Computed values

[r2SCAN+U] Y3MoO6 (R-3): maximum atomic magnetic moment μ_max = 1.82 μ_B, magnetisation μ_0M = 0.00 T, energy of the lowest non-ferromagnetic order relative to the ferromagnetic state = -1 meV per magnetic atom